Simulation summary

We ran r2SCAN+U on BaHo₂NiO₅ (Immm) and found that its mean Bader basin volume (Ba) is 22.8 Å³, its mean Bader basin volume (Ho) is 12.9 Å³, its mean Bader basin volume (Ni) is 8.4 Å³ and its mean Bader basin volume (O) is 12.9 Å³.
When TlZn₄Sb₃O₁₂ (R3) is calculated with r²SCAN, the electron effective mass is 0.78 electron masses.
When Y2ScGe2 (P4/mbm) is calculated with r²SCAN, the permittivity at 633 nm (ε1) is 8.2 and the permittivity at 633 nm (ε2) is 16.
We ran r²SCAN on Ba₂PdAu₄Ga₃ (P4̄m2) and found that its resistivity times mean free path along worst axis is 30.1 ×10⁻¹⁶ Ω m².
We ran r2SCAN+rVV10 on NdSb2 (Cmce) and found that its unscreened plasma energy of free electrons is 3.84 eV, its least unscreened plasma energy over polarisations is 0.99 eV, its lowest plasmon is 15.25 eV, its sunlight absorbed by an opaque piece is 46 %, its daylight through a 10 nm film is 36 % and its width of hyperbolic range is 0.56 eV.
We ran r²SCAN on FeInZrS3 (Cmcm) and found that its electrons per atom (filled shells, Fe 3d) is 6.5, its band centre from the Fermi level (filled shells, Fe 3d) is -3.13 eV, its electrons per atom (filled shells, In 5s) is 1.8, its band centre from the Fermi level (filled shells, In 5s) is -3.87 eV, its electrons per atom (filled shells, In 5p) is 0.9 and its electrons per atom (filled shells, Zr 4d) is 2.9.
When Sc₂SbP (P6₃/mmc) is calculated with r²SCAN, the plasma frequency is 2.86 eV, the rms Fermi velocity is 5.45 ×10⁵ m/s, the resistivity times mean free path is 33.8 ×10⁻¹⁶ Ω m², the lowest plasma frequency is 2.16 eV, the highest plasma frequency is 3.15 eV and the resistivity times mean free path along best axis is 28.6 ×10⁻¹⁶ Ω m².
We ran r²SCAN on CoNi2Rh (Pmm2) and found that its formation energy is 0.02 eV per atom.
When PdPtGe₂ (P3̄m1) is calculated with r²SCAN, the resistivity times mean free path along worst axis is 14.2 ×10⁻¹⁶ Ω m².
We ran r²SCAN on MgAu2Al (P4/mmm) and found that its interband ε2 (0.5 eV) is 38, its interband ε2 (0.75 eV) is 21, its interband ε2 (1 eV) is 39, its interband ε2 (1.25 eV) is 48, its interband ε2 (1.5 eV) is 43 and its interband ε2 (2 eV) is 19.
We ran r2SCAN+rVV10 on BaAg2SbAs (P4/nmm) and found that its states at Fermi level with spin-orbit coupling is 0.40 per eV per atom.
When CdS₂O₆F₂ (cadmium fluorosulfate) (P3̄) is calculated with r2SCAN+rVV10, the mean Bader basin volume (Cd) is 14.0 Å³, the mean Bader basin volume (S) is 3.7 Å³, the mean Bader basin volume (O) is 16.3 Å³ and the mean Bader basin volume (F) is 15.1 Å³.
We ran r²SCAN on Ir₂Ga₂Si (P3̄m1) and found that its electrons per atom (filled shells, Si 3p) is 2.6 and its band centre from the Fermi level (filled shells, Si 3p) is -4.99 eV.
We ran r²SCAN on thermessaite (K₂Al(SO₄)F₃) and found that its formation energy is -2.73 eV per atom.
We ran r2SCAN+rVV10 on La₄Sb₂PSe (P2/m) and found that its interband ε2 (3 eV) is 9.2 and its interband ε2 (5 eV) is 7.6.
When Na₃TbY₂Te₆ (C2/m) is calculated with r2SCAN+rVV10 (remark: 4f levels left out), the calculated band gap is 1.46 eV.
When MnPd₂O₆ (P3̄1m) is calculated with r2SCAN+rVV10, the magnetisation is 0.35 T.
When the 119Sn Mössbauer spectrum of Hf₂ZrSn (Cmcm) is calculated with r²SCAN, the isomer shift against CaSnO3 or SnO2 (Sn) is 1.64 mm/s, the quadrupole splitting (Sn) is 0.32 mm/s, the field gradient Vzz (Sn) is -3.84 ×10²¹ V/m² and the field gradient's asymmetry (Sn) is 0.17.
When TiNbSnN (P6̄m2) is calculated with r²SCAN, the volume is 15.0 Å³ per atom.
When Ba₂CuO₃ (Immm) is calculated with GW (G₀W₀@r2SCAN), the calculated least direct gap is 1.72 eV, the quasiparticle weight at valence top is 0.67 and the quasiparticle weight at conduction bottom is 0.65.
When AmPd₂Au₃ (P6/mmm) is calculated with r²SCAN, the volume is 19.7 Å³ per atom.
We ran r2SCAN+U on K₂CeCoO₄ (I4̄) and found that its formation energy is -2.20 eV per atom.
When Sc2FeRuRh4B2 (P4/mbm) is calculated with r²SCAN, the field gradient Vzz (B) is 0.10 ×10²¹ V/m², the field gradient's asymmetry (B) is 0.26, the quadrupole coupling size (B) is 0.095 MHz and the highest NQR line (B) is 0.048 MHz.
We ran r²SCAN on Zr₄VN₄ (I4/m) and found that its nearest neighbours (Zr–N) is 2.18 Å and its nearest neighbours (V–N) is 2.19 Å.